{"compound": "amorphous HfO₂ with 6.7 OH/nm²", "system": "H2O adsorbed on a full inhibitor layer of acetic acid (bound by AcOH + OH* → C2H3O2* + H2O; 6.7 per nm²), 1.19 nm² surface unit cell", "method": "transition-state theory on ωB97M-V//r2SCAN+rVV10", "remark": "r2SCAN+rVV10 missed its lab check on layers' densities and losses; one patch of a glass that a learned potential made", "Arrhenius activation energy of molecular desorption at 250 °C [eV]": 0.48, "decadic logarithm of the molecular desorption rate constant in s⁻¹ at 150 °C": 10.2, "decadic logarithm of the molecular desorption rate constant in s⁻¹ at 250 °C": 11.3, "decadic logarithm of the molecular desorption rate constant in s⁻¹ at 350 °C": 12.0, "decadic logarithm of the molecular desorption rate constant in s⁻¹ at 450 °C": 12.5}
{"compound": "clean Ru(0001)", "system": "HfCl4 adsorbed on a full inhibitor layer of 1,3-diisopropylimidazol-2-ylidene (bound by IiPr → C9H15N2* + ½ H2; 1.9 per nm²), less one molecule per cell,, 1.57 nm² surface unit cell", "method": "transition-state theory on rev-vdW-DF2//r2SCAN+rVV10", "remark": "not checked against measurements; with estimated vibrations", "Arrhenius activation energy of molecular desorption at 250 °C [eV]": 2.68, "decadic logarithm of the molecular desorption rate constant in s⁻¹ at 150 °C": -14.3, "decadic logarithm of the molecular desorption rate constant in s⁻¹ at 250 °C": -8.2, "decadic logarithm of the molecular desorption rate constant in s⁻¹ at 350 °C": -4.1}
{"compound": "bare TiN(100)", "system": "(ethylcyclopentadienyl)(pyrrolyl)ruthenium adsorbed on a full inhibitor layer of acetylacetone (enol) (bound by Hacac → C5H7O2* + ½ H2; 3.4 per nm²), less one molecule per cell,, 1.78 nm² cell", "method": "transition-state theory on r2SCAN+rVV10", "remark": "not checked against measurements; with estimated vibrations", "Arrhenius activation energy of molecular desorption at 250 °C [eV]": 0.57, "log10 of the prefactor of molecular desorption in s⁻¹ at 250 °C": 18.0, "decadic logarithm of the molecular desorption rate constant in s⁻¹ at 150 °C": 11.1, "decadic logarithm of the molecular desorption rate constant in s⁻¹ at 250 °C": 12.4}
{"compound": "non-crystalline Si₃N₄ with 4.3 surface NH₂ and 4.3 surface NH per square nanometer", "system": "tris(methylcyclopentadienyl)yttrium adsorbed, 1.16 nm² surface unit cell", "method": "transition-state theory on optB88-vdW//r2SCAN+rVV10", "remark": "not checked against measurements; one patch of a glass that a learned potential made; the reference surface relaxed to a lower form; the slab has a lower form", "Arrhenius activation energy of molecular desorption at 250 °C [eV]": 1.61, "decadic logarithm of the molecular desorption rate constant in s⁻¹ at 150 °C": 0.2, "decadic logarithm of the molecular desorption rate constant in s⁻¹ at 250 °C": 3.9, "decadic logarithm of the molecular desorption rate constant in s⁻¹ at 350 °C": 6.3, "decadic logarithm of the molecular desorption rate constant in s⁻¹ at 450 °C": 8.1}
{"compound": "clean Mo(110)", "system": "tricarbonyl(cycloheptatriene)molybdenum adsorbed on a full inhibitor layer of acetic acid (bound by AcOH → C2H3O* + O* + ½ H2; 3.9 per nm²), 1.54 nm² surface unit cell", "method": "transition-state theory on r2SCAN+rVV10", "remark": "not checked against measurements; with estimated vibrations", "Arrhenius activation energy of molecular desorption at 250 °C [eV]": 0.72, "log10 of the prefactor of molecular desorption in s⁻¹ at 250 °C": 17.9, "decadic logarithm of the molecular desorption rate constant in s⁻¹ at 150 °C": 9.4, "decadic logarithm of the molecular desorption rate constant in s⁻¹ at 250 °C": 11.0, "decadic logarithm of the molecular desorption rate constant in s⁻¹ at 350 °C": 12.1}
{"compound": "bare W(110)", "system": "tricarbonyl(cycloheptatriene)molybdenum adsorbed on a full inhibitor layer of butanal (bound by butanal → C4H7O* + ½ H2; 4.0 per nm²), less one molecule per cell,, 1.48 nm² cell", "method": "transition-state theory on rev-vdW-DF2//r2SCAN+rVV10", "remark": "not checked against measurements; the adsorbed molecule has taken so much charge that it has all but reacted; the inhibitors move aside, over an unknown barrier; with estimated vibrations", "Arrhenius activation energy of molecular desorption at 250 °C [eV]": 2.79, "decadic logarithm of the molecular desorption rate constant in s⁻¹ at 150 °C": -11.6, "decadic logarithm of the molecular desorption rate constant in s⁻¹ at 250 °C": -5.2, "decadic logarithm of the molecular desorption rate constant in s⁻¹ at 350 °C": -0.9}
{"compound": "amorphous SiO₂ with 4.1 OH/nm²", "system": "dicarbonyl(cyclopentadienyl)(ethyl)ruthenium adsorbed on a full inhibitor layer of bis(dimethylamino)dimethylsilane (bound by SiMe2(NMe2)2 + H* → SiC4H12N* + C2H7N; 2.1 per nm²), less one molecule per cell,, 1.45 nm² surface unit cell", "method": "transition-state theory on r2SCAN+rVV10", "remark": "not checked against measurements; one patch of a glass that a learned potential made; the reference layer relaxed to a lower form; the slab has a lower form; with estimated vibrations", "Arrhenius activation energy of molecular desorption at 250 °C [eV]": 0.66, "log10 of the prefactor of molecular desorption in s⁻¹ at 250 °C": 17.9, "decadic logarithm of the molecular desorption rate constant in s⁻¹ at 150 °C": 10.0, "decadic logarithm of the molecular desorption rate constant in s⁻¹ at 250 °C": 11.6, "decadic logarithm of the molecular desorption rate constant in s⁻¹ at 350 °C": 12.6}
{"compound": "rutile SnO₂(110), hydroxylated (terminal OH: 4.7 nm⁻², bridging OH: 4.7 nm⁻²)", "system": "tricarbonyl(trimethylenemethane)ruthenium adsorbed, 1.29 nm² surface unit cell", "method": "transition-state theory on optB88-vdW//r2SCAN+rVV10", "remark": "not checked against measurements; sensitive to the slab's thickness", "Arrhenius activation energy of molecular desorption at 250 °C [eV]": 0.52, "decadic logarithm of the molecular desorption rate constant in s⁻¹ at 150 °C": 10.6, "decadic logarithm of the molecular desorption rate constant in s⁻¹ at 250 °C": 11.8, "decadic logarithm of the molecular desorption rate constant in s⁻¹ at 350 °C": 12.6}